First-principles data

Within DFT (PBEsol), α-B2O3 [P3121] is found to have a min. optical phonon freq. at Γ (imag. as negative) of 112.2 cm-1, a mean clamped-ion dielectric constant of 2.893, a directionally averaged long-wavelength refractive index of 1.701 and a birefringence Δn (ne − no) of -0.018. Experimentally, it has a refractive index of 1.648 (hexagonal, at 589 nm) and a size of the birefringence of 0.033 (hexagonal).

Within LAK, RuBiO3 [Pm-3m] is found to have a DOS near EF (about ±0.2 eV) of 0.570 states/eV per atom, a spin polarization near EF of -81.59 % and a maximum atom-resolved spin moment of 0.865 Bohr magnetons.

ordered Sn0.5Ge0.5Te [R3m] ((0001) plane strained biaxially by +2%, remaining dimensions unchanged) was studied in DFT (PBEsol), where its average nearest-neighbor distance equals 2.974 angstrom, its smallest first-neighbour distance of tellurium equals 2.908 angstrom and its longest Te–neighbour distance in the first coordination sphere equals 3.313 angstrom.

Si3GeO8 [C2] (+1.12% shear strain between [010] and [001]) was studied in DFT (PBEsol), where its calculated energy band gap equals 4.76 eV.